Formula; Symmetry; Method; Energy of formation [eV/atom]
CaMg₅Te₆; Cm; PET-OMat-S+D3(BJ) (machine-learned potential); -0.9